## In4Sb3As in P-43m
revPBE results
cell volume per atom: 35.7 Å³/atom

## cubic InP(110) surface in F$\bar{4}$3m, 12.6 Å thick film
HSE06@PBE results
ionization potential: 5.58 eV
expt.: ionisation energy 5.77 eV (single crystal, (110) face, 1x1 surface)